Relaxed structures from a DFT study of an ordered monolayer of the phosphonic acid C18H39O3P (R-PO(OH)2 → RPO3H* + ½ H2, R = octadecyl) on bare Ir(111)

They can include metastable forms, forms that only their symmetry keeps from distorting, and reference structures, such as a clean host or a free molecule. Many lattices were held, and may come from another functional. Learned potentials proposed many of the starting structures, and made any amorphous part.

A slab (18 C, 38 H, 16 Ir, 3 O and 1 P atoms), relaxed in rev-vdW-DF2 with the first 8 atoms held:
76
Lattice="-5.4218 0 0 0 -4.6954 0 0 0 54" pbc="T T F"
Ir -2.711 -3.13 1
Ir 0 -3.13 1
Ir -4.066 -0.783 1
Ir -1.355 -0.783 1
Ir -4.066 -3.913 3.214
Ir -1.355 -3.913 3.214
Ir -2.711 -1.565 3.214
Ir 0 -1.565 3.214
Ir -5.417 -4.69 5.437
Ir -2.718 -4.695 5.417
Ir -1.352 -2.347 5.418
Ir -4.08 -2.337 5.459
Ir -2.697 -3.126 7.581
Ir -1.368 -0.787 7.588
Ir -0.013 -3.127 7.652
Ir -4.038 -0.779 7.666
O -0.121 -3.24 9.814
O -3.897 -0.558 9.824
H -0.649 -1.817 10.315
P -5.089 -4.562 10.487
O -0.907 -0.863 10.565
H -3.992 -3.257 12.132
C -4.725 -4.083 12.192
H -1.171 -2.979 12.246
H -4.232 -0.232 12.707
C -0.59 -3.643 12.912
H -1.227 -4.53 13.083
H -5.139 -2.025 14.061
H -2.244 -1.855 14.066
C -0.368 -2.904 14.232
C -1.701 -2.448 14.831
H -5.249 -3.55 14.952
H -2.334 -3.336 15.026
H -3.488 -0.621 15.844
H -0.96 -0.725 15.916
C -1.587 -1.617 16.108
C -2.953 -1.178 16.64
H -3.572 -2.075 16.843
H -1.054 -2.198 16.888
H -4.799 -4.041 17.608
H -2.274 -4.108 17.695
C -2.885 -0.314 17.898
C -4.262 -4.585 18.411
H -4.871 -0.792 18.618
H -2.349 -0.865 18.697
H -0.705 -2.754 19.372
H -3.602 -2.806 19.455
C -4.207 -3.711 19.663
C -0.164 -3.293 20.175
H -0.768 -4.197 20.386
H -3.666 -4.252 20.465
H -2.03 -1.456 21.136
H -4.928 -1.51 21.214
C -0.11 -2.415 21.425
C -1.489 -1.998 21.937
H -2.093 -2.902 22.147
H -4.99 -2.954 22.227
H -3.349 -0.154 22.907
H -0.826 -0.219 22.979
C -1.432 -1.122 23.189
C -2.808 -0.702 23.705
H -3.416 -1.605 23.911
H -0.891 -1.664 23.989
H -4.651 -3.537 24.696
H -2.133 -3.629 24.755
C -2.744 -4.529 24.961
C -4.116 -4.104 25.484
H -4.732 -0.308 25.676
H -2.205 -0.385 25.757
H -0.556 -2.269 26.507
H -3.432 -2.358 26.56
C -4.047 -3.257 26.755
C -0.002 -2.84 27.272
H -3.512 -3.825 27.54
H -0.613 -3.721 27.528
H -5.348 -2.21 28.172

A slab (18 C, 38 H, 16 Ir, 3 O and 1 P atoms), relaxed in rev-vdW-DF2 with the first 8 atoms held:
76
Lattice="2.7109 4.6954 0 -2.7109 4.6954 0 0 0 54" pbc="T T F"
Ir 0 1.565 1
Ir -1.355 3.913 1
Ir 1.355 3.913 1
Ir 0 6.261 1
Ir 0 3.13 3.214
Ir -1.355 5.478 3.214
Ir 1.356 5.478 3.214
Ir 0 7.826 3.214
Ir 1.348 2.345 5.426
Ir -1.349 2.35 5.437
Ir -0.008 4.689 5.428
Ir -2.704 4.7 5.45
Ir 1.363 3.919 7.594
Ir 0 6.258 7.586
Ir 0.015 1.57 7.67
Ir -1.347 3.92 7.675
O 0.06 1.668 9.779
O -1.31 3.866 9.797
H -0.114 6.104 10.218
P -0.946 2.561 10.531
O 0.457 6.431 10.961
H 0.543 3.763 11.857
C -0.219 3.001 12.112
H -1.658 5.949 12.176
H -0.993 3.509 12.714
C 0.433 1.84 12.874
H -0.345 1.158 13.266
H -0.738 7.848 13.615
H 0.109 5.52 13.882
C 1.311 2.358 14.015
C -0.528 5.979 14.662
H 0.68 2.845 14.784
H -1.165 5.165 15.062
H 0.961 7.371 15.382
H 1.942 5.068 15.615
C 0.356 6.532 15.781
C 1.291 5.495 16.403
H -0.283 6.972 16.572
H 0.693 4.647 16.792
H 0.038 2.218 17.14
H -1.659 4.617 17.358
C -0.553 1.364 17.528
C -2.317 5.031 18.146
H 1.505 6.48 18.318
H -0.196 8.869 18.526
H -0.877 6.46 18.901
H 0.156 4.168 19.101
C -1.461 5.597 19.279
C -0.506 4.572 19.891
H 0.591 1.308 20.07
H -1.089 3.707 20.265
H 0.92 6.009 20.656
H 1.979 3.729 20.839
C 0.345 5.137 21.028
C 1.311 4.118 21.632
H -0.317 5.531 21.822
H 0.737 3.243 21.997
H 0.01 0.867 22.412
H -1.619 3.292 22.59
C 2.152 4.683 22.776
C 0.413 8.365 23.38
H 1.483 5.067 23.569
H -0.155 7.481 23.734
H -0.911 5.123 24.183
H 0.197 2.868 24.359
C -1.473 4.235 24.536
C -0.498 3.228 25.143
H -2.155 4.607 25.325
H -1.058 2.334 25.481
H 0.863 4.685 25.98
H -0.717 7.111 26.156
C 0.306 3.789 26.316
C 1.278 2.772 26.913
H -0.392 4.143 27.098
H 0.738 1.889 27.297
H -0.855 7.895 27.748
